Computed values

| formula | space group | system | functional | remark | result |
|---|---|---|---|---|---|
| LiCu | No. 221 | - | PBEsol | - | DOS near EF (about ±0.2 eV) 0.307 states/eV per atom; mean magnitude of the group velocity on the Fermi surface 8.047 10⁵ m/s |
| VWO₄ | No. 119 | - | vdW-DF-C09 | - | DOS near EF (about ±0.2 eV) 0.335 states/eV per atom |
| VNiP | No. 216 | - | PBE | - | DOS near EF (about ±0.2 eV) 0.854 states/eV per atom; mean magnitude of the group velocity on the Fermi surface 1.807 10⁵ m/s; spin polarization around the Fermi energy 58.19 %; largest local magnetic moment (spin contribution) 1.505 Bohr magnetons |
| ScTe₃ | - | two-dimensional crystal | PBEsol | - | DOS near EF (about ±0.2 eV) 0.354 states/eV per atom |
| tetragonal BaNi₂As₂ | - | pressure: 1.5 GPa | PBE | - | DOS near EF (about ±0.2 eV) 0.771 states/eV per atom |
| C54 TiSi2 | Fddd | +3.6% biaxial strain in the (001) plane, other dimensions held | PBEsol | - | DOS near EF (about ±0.2 eV) 0.367 states/eV per atom; total energy per atom referenced to zero strain 36.13 meV per atom; direction-averaged in-plane stress σip (positive for tension) 10.82 GPa |
| ThRu₂ | No. 227 | ε_biax = +1% in the (001) plane | WC | doubtful: the average over energy may be far from the value at the Fermi level itself, and can even change the other way | DOS near EF (about ±0.2 eV) 1.223 states/eV per atom |
| ScMoGa₂ | No. 25 | - | r2SCAN | - | DOS near EF (about ±0.2 eV) 0.591 states/eV per atom; mean magnitude of the group velocity on the Fermi surface 3.400 10⁵ m/s |
| zirconium nitride | No. 194 | uniaxially strained by -1% along [0001] | LDA | - | DOS near EF (about ±0.2 eV) 0.250 states/eV per atom |
| FeAg | R-3m | - | r2SCAN | - | DOS near EF (about ±0.2 eV) 0.789 states/eV per atom; mean magnitude of the group velocity on the Fermi surface 4.189 10⁵ m/s; spin polarization around the Fermi energy -66.97 %; largest local magnetic moment (spin contribution) 3.108 Bohr magnetons |
| 1T-chromium diselenide | - | - | LDA | - | DOS near EF (about ±0.2 eV) 0.657 states/eV per atom; mean magnitude of the group velocity on the Fermi surface 3.292 10⁵ m/s; spin polarization around the Fermi energy 72.05 %; largest local magnetic moment (spin contribution) 2.418 Bohr magnetons |
| SbTaS₂Se₂ | No. 187 | +1% axial strain along [112̄0] at fixed cross-section | PBE+D3(BJ) | - | DOS near EF (about ±0.2 eV) 0.614 states/eV per atom; total energy per atom referenced to zero strain 0.848 meV per atom; stress along the uniaxial loading direction (positive for tension) 1.260 GPa |
| Fe4As | P-43m | - | PBE | doubtful | DOS near EF (about ±0.2 eV) 1.096 states/eV per atom |
| Al₂NP | No. 115 | - | PBEsol+D3 | doubtful | DOS near EF (about ±0.2 eV) 0.107 states/eV per atom |
| LaMnSi2 | P4/mmm | - | PBEsol | - | DOS near EF (about ±0.2 eV) 0.806 states/eV per atom; mean magnitude of the group velocity on the Fermi surface 2.943 10⁵ m/s |
| Zr₂VRu₃Si₃ | No. 38 | ε_biax = +2% in the (001) plane | BLYP | - | DOS near EF (about ±0.2 eV) 0.628 states/eV per atom; spin polarization around the Fermi energy 25.09 %; largest local magnetic moment (spin contribution) 1.018 Bohr magnetons |
| In₆Sn | No. 12 | ε_biax = -1.5% in the (001) plane | PBE | doubtful: the k-mesh, or the interpolation on it, may be too coarse | DOS near EF (about ±0.2 eV) 0.442 states/eV per atom |
| CoSbS₂Te₂ | No. 187 | - | PBE | - | DOS near EF (about ±0.2 eV) 0.564 states/eV per atom |
| TiNbMo4 | P2/m | at 3 GPa | PBEsol | - | DOS near EF (about ±0.2 eV) 0.742 states/eV per atom |
| Lu2GaP3 | P-6m2 | - | PBEsol | doubtful | DOS near EF (about ±0.2 eV) 0.243 states/eV per atom |
| InGe | I-4m2 | - | PBEsol | - | DOS near EF (about ±0.2 eV) 0.493 states/eV per atom; mean magnitude of the group velocity on the Fermi surface 10.34 10⁵ m/s |
| Zr₃NbC₄ | No. 166 | +2% equibiaxial strain in (0001), other strain components zero | LDA | - | DOS near EF (about ±0.2 eV) 0.284 states/eV per atom |
| ZrTiSi₂ | No. 26 | uniaxially strained by +1% along [001] | PBE | - | DOS near EF (about ±0.2 eV) 0.298 states/eV per atom |
| RbMnTe₂ | No. 119 | +3% equibiaxial strain in (001), other strain components zero | PBEsol | - | DOS near EF (about ±0.2 eV) 0.462 states/eV per atom; mean magnitude of the group velocity on the Fermi surface 3.573 10⁵ m/s; spin polarization around the Fermi energy 99.99 %; largest local magnetic moment (spin contribution) 3.788 Bohr magnetons; direction-averaged in-plane stress σip (positive for tension) 1.461 GPa |